Calculated properties

3-atom Nb cluster on CH3-terminated Si(111), with one CH3 per top-layer Si atom, lowest-energy structure found, unreacted with the surface by r2SCAN+rVV10 (remark: this method missed its lab check; an atom lies within the surface; includes the cost of raising sunken adatoms to the surface; rests on an intact structure that is metastable against reacting with the surface) -> E_b/n relative to isolated adatoms (positive = attractive) -0.03 eV, adatom detachment energy (one atom, final state an isolated adatom) 1.32 eV
the gas-phase reaction Ru(C2H5)Cp(CO)2 + Si(CH3)(OSiH3)3 → Ru(CH3)Cp(CO)2 + Si(OSiH3)3(CH2CH3), second reactant: a molecular model of a methyl; surface modeled: a low-k organosilicate by ωB97M-V//ωB97X-D3(BJ) (remark: not checked against measurements) -> Δ_rH(298 K) 6.3 kJ/mol, ΔG of reaction at 100 °C and 1 bar 2.3 kJ/mol, ΔG of reaction at 200 °C and 1 bar 1.5 kJ/mol, ΔG of reaction at 300 °C and 1 bar 0.8 kJ/mol, ΔG of reaction at 400 °C and 1 bar 0.1 kJ/mol
wurtzite AlN (P63mc), Mg on Al's site next to Sc on Al's site, charge 0, spin 1/2, about Cs symmetry, nucleus: Sc with 4 N at 2.04 to 2.05 Å, part of the defect, 4.98 Å from the atom with the most spin by DD-PBE0 on HSE06 geometries (remark: not checked against measurements) -> eQV_zz/h at the ⁴⁵Sc nucleus -9.43 MHz
a C dangling bond (backed by three Si, a C adatom over a second-layer C) near the interface of SiO2 on the polar faces of 4H-SiC, 0.5 Å into the amorphous SiO2 from interface 1, the Si face, (0001), of 4H-SiC against SiO2, total charge 0, reaction: C• + HF → C-F + H by r2SCAN+rVV10 (remark: one path at one site in one model; a route with other bond changes is lower; the released atom ends up bonded, not free; an end point may not be fully relaxed; more than one step, with one saddle converged; not checked against measurements) -> E_TS − E(DB⁰) − E(HF, gas) 1.04 eV
intact Hf–O bond near the interface of monoclinic-phase HfO2(001) on amorphous SiO2, 0.3 Å into the monoclinic HfO2 from interface 1, total charge 0, reaction: Hf-O + H2S → Hf-SH + H-O by HSE06 + transition-state theory with a kT/h prefactor (remark: one path at one site in one model; not checked against measurements) -> log10 of the zero-point-energy-corrected forward reaction frequency in Hz (s⁻¹) at 125 °C 5.1, log10 of the zero-point-energy-corrected forward reaction frequency in Hz (s⁻¹) at 400 °C 8.5, common logarithm of the zero-point-corrected back-reaction rate in s⁻¹ at 125 °C 8.0, common logarithm of the zero-point-corrected back-reaction rate in s⁻¹ at 400 °C 10.3
decomposition of Ni(CH2CHCH2)2* to Ni(CH2CHCH2)(CH2CHCH)* + H* on the Ni/Si termination of NiSi(111) in the presence of preadsorbed nickel (7.8 atoms/nm²), simulation cell of 1.16 nm² in the surface plane by r2SCAN+rVV10//rev-vdW-DF2 (remark: the same calculation in rev-vdW-DF2 missed its lab check on clean surfaces' barriers; an adsorbed state may be short-lived; the barrier may be far too high, as the path may not begin at the reactant's lowest pose; a lower path, on which other bonds change too, may exist) -> activation barrier relative to the adsorbed reactant 1.18 eV
amorphous Ga-Zn mixed oxide with a molar Ga-to-Zn ratio of 1:1, O atom (bonded to 1 Ga and 3 Zn; 3.24 Å from the defect) at an O vacancy holding one H (charge -1; as H on metal; the missing O was bonded to 1 Ga and 2 Zn; nearest metals Zn at 1.5 Å, Zn at 2.1 Å, Ga at 2.7 Å, Ga at 2.9 Å and Ga at 3.4 Å) by DFT-r2SCAN (remark: such values missed their lab check; a learned potential made the glass; metals trap two of the electrons) -> ¹⁷O QCC (C_Q) 1.90 MHz, asymmetry parameter η of the electric field gradient tensor 0.22
bare Mo(110) slab, C atom (bonded to N and 3 C) of intact adsorbed tBuNH2, adsorbate coverage of 0.89 per nm² by r2SCAN on r2SCAN+rVV10 geometries -> atoms-in-molecules (AIM) charge on C in the ground state 0.38 e, C Bader charge (core-hole state, incl. hole charge) -0.72 e, adsorbate's uptake of Bader electrons in response to core ionisation (overstates the charge transfer) 0.40